{"formula": "orthorhombic rubidium pentafluoroantimonate", "sg": "No. 63", "xc": "SevenNet-l3i5 (machine-learned potential)", "remark": "without LO-TO splitting", "ω_max(Γ) [1/cm]": 523}
{"formula": "γ-magnesium orthogermanate", "case": "Cd replacing Ge (Cd_Ge), site fraction 1/8", "xc": "optPBE-vdW", "substitutional energy [eV]": 6.05}
{"formula": "rhombohedral barium hexafluorosilicate(11-20)", "sg": "No. 166", "case": "film 7.2 angstroms in thickness", "xc": "HSEsol+SOC", "calculated minimum direct band gap [eV]": 9.227}
{"formula": "orthorhombic Ge3Y2(001)", "sg": "No. 71", "case": "film 4.2 angstroms in thickness", "xc": "r2SCAN+SOC", "WF [eV]": 2.55}
{"formula": "monoclinic AsCuLiRb", "sg": "No. 11", "xc": "DFT (PBEsol)", "atomic volume [Å³/atom]": 25.1}
{"formula": "orthorhombic MoSSe", "sg": "No. 58", "case": "2D slab, 3 layers thick", "xc": "r2SCAN+D3(BJ)", "cleaving energy [J m⁻²]": 0.48}
{"formula": "monoclinic CoF5Mg", "sg": "No. 15", "case": "neutral F vacancy (V_F) (site 3 of 3), 28-atom supercell", "xc": "DFT (PBEsol)", "remark": "not the ground state", "total magnetization of the cell [μ_B]": 15, "highest spin moment of any atom [μ_B]": 2.974}
{"formula": "monoclinic aluminum thiophosphate", "sg": "No. 12", "xc": "DFT-LDA", "conduction-band effective mass [m0]": 0.62}
{"formula": "CoAlCl6", "sg": "C2", "case": "sheet, 2 layers", "xc": "HLE17", "E_vac − E_VBM [eV]": 9.24}
{"formula": "orthorhombic IrMn2O4", "sg": "No. 65", "xc": "rSCAN", "mean density of states in a window of roughly ±0.4 eV centred on EF [states/eV per atom]": 0.337, "spin polarisation in the vicinity of the Fermi level [%]": 73.49, "highest spin moment of any atom [μ_B]": 4.257}
{"formula": "orthorhombic Co2Fe3Mn(100)", "sg": "No. 65", "case": "film 7.9 angstroms in thickness", "xc": "r2SCAN+rVV10", "mean density of states in a window of roughly ±0.2 eV centred on EF [states/eV per atom]": 0.639, "spin polarisation in the vicinity of the Fermi level [%]": -58.48, "highest spin moment of any atom [μ_B]": 3.856}
{"formula": "SrPb2O2Cl2", "sg": "C2/m", "case": "neutral Pb-on-Sr antisite, 28-atom cell", "xc": "HSE06 hybrid DFT", "calculated widest DOS gap near the Fermi level EF [eV]": 3.143, "calculated energy separation between the highest filled and lowest empty states [eV]": 3.143}
{"formula": "rhombohedral CoGa4Ru2Sc(11-20)", "sg": "No. 166", "case": "film 6.4 angstroms in thickness", "xc": "r2SCAN+rVV10", "WF [eV]": 4.48}
{"formula": "A15 Nb3Al", "sg": "Pm-3n", "case": "Ta substituting for Nb, 1 in 24", "xc": "BEEF-vdW", "remark": "doubtful: it includes the strain energy of another functional's geometry", "substitutional energy [eV]": 0.09}
{"formula": "orthorhombic Co13V3", "sg": "No. 38", "case": "neutral Co vacancy (Vac_Co) (site 7 of 7), 32-atom supercell", "xc": "r2SCAN meta-GGA", "remark": "doubtful", "mean density of states in a window of roughly ±0.4 eV centred on EF [states/eV per atom]": 0.939, "spin polarisation in the vicinity of the Fermi level [%]": -40.57, "total magnetization of the cell [μ_B]": 31.28, "highest spin moment of any atom [μ_B]": 1.873}
{"formula": "B2 CoFe", "case": "Al replacing Co (Al_Co), site fraction 1/16", "xc": "r2SCAN meta-GGA", "remark": "doubtful: it includes the strain energy of another functional's geometry", "substitutional energy [eV]": 0.48}